Calculated properties

compound, space group, system, functional, remark, result, measured
MoVPtWSe₈, "P2, #3", -, rev-vdW-DF2, -, density of states within about 0.4 eV of the Fermi level 0.474 states/eV per atom, -
Y2Ag2MgGa2, C2/m, -, DFT-r2SCAN, -, density 6.243 g/cm³; mean distance to the nearest neighbour 2.739 Å; lattice constant a 10.30 Å; lattice constant b 4.550 Å; lattice constant c 6.632 Å; β of the conventional cell 107.6 °, -
SrPt₃, "R-3m, #166", -, DFT-HSE06, -, density of states within about 0.4 eV of the Fermi level 0.447 states/eV per atom, -
Cd2Zn2S3Se, R3m, -, DFT-PBEsol, -, hole mass (harmonic mean over directions) 0.289 m_e; shear modulus (Hill average) 22.70 GPa; Young's modulus (Hill average) 61.02 GPa; elastic constant C11 99.35 GPa; elastic constant C12 47.62 GPa, -
beta-InSe, P63/mmc, "Al substituting for In, 1 in 16", HSE06+D3(BJ), -, substitution energy -0.35 eV, -
Rh₅Pt₂, "I4/mmm, #139", "(001) face, film thickness 13.4 Å", r²SCAN+SOC, doubtful: it includes the strain energy of another functional's geometry, surface energy 1.84 J/m², -
Pt₅HgAl₂, "Cmmm, #65", -, DFT-r2SCAN, -, volume 15.5 Å³ per atom, -
La₅Ir₂O₁₂, "C2/m, #12", -, DFT-HSE06, -, density of states within about 0.4 eV of the Fermi level 0.189 states/eV per atom, -
rhombohedral perovskite LaNiO₃, -, -, DFT-r2SCAN, -, lattice constant a 5.427 Å; lattice constant c 13.08 Å, "a = 5.457, c = 13.146 Å (rhombohedral perovskite)"
Pt₂CuAl₂, "P4/mbm, #127", "Ir_Pt, 1-in-12 replacement", DFT (LDA), -, density of states within about 0.4 eV of the Fermi level 0.244 states/eV per atom, -
Ti₁₂AgZn₃, "P4/mmm, #123", "Li_Zn (site 1 of 2), 1-in-6 replacement", BEEF-vdW, -, density of states within about 0.4 eV of the Fermi level 1.416 states/eV per atom, -
CaPd₂Sn, "P6₃/mmc, #194", "(10-10) face, film thickness 11.8 Å", DFT-HSE06, doubtful: it includes the strain energy of another functional's geometry, surface energy 1.14 J/m², -